Calculated properties

1. Cu3Ga intermetallic (Pm-3m, #221), (111) surface: r²SCAN work function 4.83 eV
2. ZrRhIn intermetallic (P-62m, #189), (30-32) surface: r²SCAN work function 4.08 eV
3. Sc3Se4 (C2/m), (001) surface: r²SCAN work function 4.15 eV
4. La3Ni2B2N3 (I4/mmm, #139), (114) surface, no spin: r²SCAN work function 2.19 eV
5. V2W intermetallic (Fd-3m, #227), (311) surface: r²SCAN work function 4.25 eV
6. Y2Zr2N3 (yttrium zirconium nitride) (C2/m, #12), (31-1) surface: r²SCAN work function 2.94 eV
7. V3AlC2 (vanadium aluminum carbide) (P6_3/mmc, #194), (10-12) surface: r²SCAN work function 3.77 eV
8. Rh3PbSn2 intermetallic (P-62m, #189), (30-31) surface: r²SCAN work function 4.38 eV